A15 SnTa₃ (geometry optimized at the r²SCAN level) was studied in GGA-PBEsol, where its Fermi velocity averaged over the Fermi surface equals 3.03 ×10⁵ m/s.

a single Mo adatom at an A step (with a square microfacet) of Cu(111) was studied in r²SCAN+rVV10 (remark: this method missed its lab check on metal adatoms; the adatom is metastable, as it's lower once it enters or rearranges the surface), where its E_ads(step foot) relative to the gas-phase atom (negative = exothermic) equals -3.345 eV.

Within r²SCAN+rVV10 + SOC, interstitial vanadium inside the layer in free-standing monolayer 2H-MoTe2 (remark: such values missed their lab check) is found to have a double acceptor level (-/2-) above E_v of 1.62 eV, a double acceptor level (-/2-) below E_c of -0.59 eV and a (-1/-2) charge transition level relative to the vacuum level of -3.32 eV.

Within transition-state theory on optB88-vdW//r²SCAN+rVV10, bis(ethylcyclopentadienyl)ruthenium adsorbed on a full inhibitor layer of ethanol (bound by EtOH + OH* → C2H5O* + H2O; 5.9 per nm²), less one molecule per cell, on amorphous HfO₂ with 6.7 OH/nm² (1.19 nm² supercell) (remark: not checked against measurements; one patch of a glass that a learned potential made; with estimated vibrations) is found to have an activation energy for molecular desorption from the Arrhenius equation at 250 °C of 1.05 eV, a log10[k_des,mol (s⁻¹)] at 150 °C of 5.8, a log10[k_des,mol (s⁻¹)] at 250 °C of 8.2 and a log10[k_des,mol (s⁻¹)] at 350 °C of 9.8.